orthorhombic divanadium pentoxide (space group Pmmn), (100) in-plane biaxial strain of +1%, no out-of-plane cell relaxation; GGA-PBEsol; hole mass (harmonic mean over directions) 3.124 m_e; energy relative to the unstrained cell 0.954 meV/atom; mean in-plane stress, positive in tension 1.417 GPa